Calculations on gaseous GaCl3(NMe3) (name: trichloro(trimethylamine)gallium) with G0W0@ωB97X-D3(BJ)//ωB97X-D3(BJ) (remark: not checked against measurements) yield a binding energy of occupied level 14 counted down from the HOMO, degenerate levels counted once of 24.1 eV, a binding energy of occupied level 15 counted down from the HOMO, degenerate levels counted once of 24.2 eV, a binding energy of occupied level 16 counted down from the HOMO, degenerate levels counted once of 24.6 eV, a binding energy of occupied level 17 counted down from the HOMO, degenerate levels counted once of 26.9 eV, a binding energy of occupied level 18 counted down from the HOMO, degenerate levels counted once of 27.0 eV and a binding energy of occupied level 19 counted down from the HOMO, degenerate levels counted once of 30.5 eV.